| Formula | Case | Theory | Remark | Result |
|---|---|---|---|---|
| a free-standing (011) film of 8 cation layers cut from polar orthorhombic (Pca21) Hf0.5Zr0.5O2 | polar axis c, Hf and Zr in alternate planes, with 1 × (O replaced by 2 F) on each face per 37 Å² cell, faces named by its polarization as cut | r2SCAN+rVV10 | not checked against measurements; the film left that phase as it relaxed, and what it became depends on the search | mean bond length in cation layer 1 (counted from the polarization's positive face) 2.075 Å; mean bond length in cation layer 2 (counted from the polarization's positive face) 2.140 Å; mean bond length in cation layer 3 (counted from the polarization's positive face) 2.118 Å; mean bond length in cation layer 4 (counted from the polarization's positive face) 2.125 Å; mean bond length in cation layer 5 (counted from the polarization's positive face) 2.107 Å; mean bond length in cation layer 6 (counted from the polarization's positive face) 2.114 Å |
| unsupported 8-cation-layer ZrO2 (112) slab cleaved from the tetragonal P42/nmc phase | indexed in a 3.6 × 3.6 × 5.2 Å basis, double-sided H2O adsorption, 1 per side per 37 Å² cell | r2SCAN+rVV10 | not checked against measurements; it may have no barrier to the lower form; only metastable | mean bond length in cation layer 1 (counted from the surface, mean of both faces) 2.089 Å; mean bond length in cation layer 2 (counted from the surface, mean of both faces) 2.117 Å; mean bond length in cation layer 3 (counted from the surface, mean of both faces) 2.175 Å; mean bond length in cation layer 4 (counted from the surface, mean of both faces) 2.149 Å |